Calculated properties

- Y8C2SeS3 (space group C2/m): OFR2 (remark: doubtful: it includes the strain energy of another functional's geometry) energy of mixing from Y4CS2 and Y4CSe2 in the Cmmm structure 3.399 meV/atom